Calculated properties

With r2SCAN, we obtain for Sn2NbHf3C2 (P3m1) a unscreened plasma energy of free electrons of 4.66 eV, a least unscreened plasma energy over polarisations of 3.00 eV, a lowest plasmon of 18.12 eV, a sunlight absorbed by an opaque piece of 45 %, a daylight through a 10 nm film of 28 % and a width of hyperbolic range of 0.00 eV.

Calculations on ordered BaSb0.5As0.5 (Cm) with HSE06 yield a computed least direct gap of 0.38 eV, a computed band gap with spin-orbit coupling of 0.26 eV and a computed least direct gap with spin-orbit coupling of 0.36 eV.

Calculations on VNbO4 (C2) with r2SCAN+U yield an other spins edge below the valence band top of 2.46 eV and an other spins edge above the conduction band bottom of 0.03 eV.

With r2SCAN, we obtain for AuLa3Ge2 (Pnma) a magnetisation of 0.12 T and a spin polarisation at Fermi level of 37 %.